First-principles data

cubic Rh$_2$CuGe in No. 225 by LDA → computed band gap 0.00 eV